## YCu<sub>2</sub>Ge<sub>2</sub> in No. 139, neutral Ge vacancy (VGe), Ge-rich
r2SCAN meta-GGA results
formation energy before geometry optimization: 2.22 eV
ΔM<sub>tot</sub>: 0.0 μ_B

## In3Se4 in R-3m, neutral Se vacancy, site 6c at 0 0 0.13, Se-rich
r²SCAN+rVV10 results
formation energy before geometry optimization: 2.62 eV

## Cu<sub>3</sub>TaSe<sub>3</sub>S in No. 160, neutral Se vacancy (VSe), Se-rich
r2SCAN meta-GGA results
formation energy before geometry optimization: 4.25 eV
ΔM<sub>tot</sub>: 0.0 μ_B

## MgCdO2 in R-3m, neutral O vacancy, O-rich
r2SCAN meta-GGA results
formation energy before geometry optimization: 4.96 eV
ΔM<sub>tot</sub>: 0.0 μ_B

## CuAlSeS in No. 24, neutral S vacancy (VS), S-rich
r2SCAN meta-GGA results
formation energy before geometry optimization: 4.72 eV
ΔM<sub>tot</sub>: 0.0 μ_B

## YMnSi in No. 129, neutral Si vacancy (VSi), Si-rich
r2SCAN meta-GGA results
formation energy before geometry optimization: 3.35 eV
ΔM<sub>tot</sub>: 0.0 μ_B

## Ba3Ca2Si2N6 in C2/c, neutral Ca vacancy, Ca-rich
r2SCAN meta-GGA results
formation energy before geometry optimization: 6.35 eV

## D019 WIr<sub>3</sub>, neutral Ir vacancy (VIr), Ir-rich
r2SCAN meta-GGA results
formation energy before geometry optimization: 2.73 eV
ΔM<sub>tot</sub>: 0.0 μ_B

## Y6Pd2Ag in Immm, neutral Ag vacancy, site 2d at 0.5 0 0.5, Ag-rich
r2SCAN meta-GGA results
formation energy before geometry optimization: 1.39 eV
ΔM<sub>tot</sub>: 0.0 μ_B

## Al2GeS in I-42d, neutral S vacancy, S-rich
r2SCAN meta-GGA results
formation energy before geometry optimization: 4.54 eV
ΔM<sub>tot</sub>: 0.0 μ_B

## Gd<sub>3</sub>CuO<sub>6</sub> in No. 2, neutral O vacancy (VO), site 2i at 0.49 0.74 0.98, O-rich
r2SCAN meta-GGA results
formation energy before geometry optimization: 4.88 eV
ΔM<sub>tot</sub>: 2 μ_B

## Ca<sub>5</sub>Ge<sub>4</sub> in No. 12, neutral Ge vacancy (VGe), site 4i at 0.39 0 0.39, Ge-rich
r2SCAN meta-GGA results
formation energy before geometry optimization: 2.03 eV